Within r2SCAN, AlAu₂Pd₆ (P4₂/mnm) is found to have a shear modulus of 41 GPa and a Young's modulus of 113 GPa.
Magnéli phase O₁₃V₇ was studied in r2SCAN, where its largest atomic moment equals 1.21 μB, its magnetisation equals 0.53 T and its lead of parallel spins over the best other order equals 10 meV per magnetic atom.
Cd5Te4Se (P3m1) was studied in HSE06+D3, where its volume equals 32.3 Å³ per atom.
LaO₄Sb (P2₁/c) was studied in r2SCAN, where its density equals 6.06 g/cm³, its energy above competing phases equals -43 meV/atom and its cohesive energy equals 5.55 eV/atom.